Task: estimate the r²SCAN result for Mg26O25 (space group Pmmm).
Answer: average surface energy γ_avg of the Wulff particle 0.21 J/m2, percentage area of the main crystallographic form in the equilibrium habit 86 %, particle flatness (Wulff model) 12.67, elongation of the equilibrium morphology 1 and Wulff shape sphericity Ψ 0.38